Simulation summary

BEEF-vdW run on Y2PdGa2 (C2/m), (010) surface, 6.4 Å film finished: work function Φ = 3.89 eV
DFT-HSE06 run on Ti2Pt, (100) film, about 8 Å thick, with Rh for the outermost Pt finished: work function Φ = 3.52 eV
DFT-r2SCAN run on Ba2LaO3, (001) thin film, about 12 Å thick, orientation given in the ordered crystal's axes, with strontium in place of the outermost barium finished: work function Φ = 2.92 eV
r²SCAN+SOC run on tetragonal Ir3Pt(100) slab (I4/mmm, No. 139), 5.8-Å-thick slab finished: work function Φ = 5.56 eV
DFT-HSE06 run on monoclinic PdNiSn(010) slab (P2_1/m, No. 11), 9.4-Å-thick slab finished: work function Φ = 4.53 eV
vdW-DF2 run on monoclinic V5Mo2(100) slab (C2/m, No. 12), 4.5-Å-thick slab finished: work function Φ = 4.00 eV
DFT-r2SCAN run on Mg3PdZn, (110) thin film, about 9 Å thick, orientation given in the ordered crystal's axes, with indium in place of the outermost magnesium finished: work function Φ = 4.14 eV
DFT-PBEsol run on trigonal Mn2Ga2Ge(10-10) slab (P-3m1, No. 164), 7.1-Å-thick slab finished: work function Φ = 4.42 eV
HSEsol run on Zr2PtSi2Ge (Pmn21), (100) surface, 4.0 Å film finished: work function Φ = 4.73 eV
mBEEF run on ScIrGa2, (110) thin film, about 8 Å thick, orientation given in the ordered crystal's axes, with yttrium in place of the outermost scandium finished: work function Φ = 3.13 eV
BEEF-vdW run on tetragonal Mn2CoAl(110) slab (P4mm, No. 99), 4.0-Å-thick slab finished: work function Φ = 4.60 eV
r²SCAN+D3(BJ) run on cubic ScHfIrCu(110) slab (F-43m, No. 216), 6.8-Å-thick slab finished: work function Φ = 3.86 eV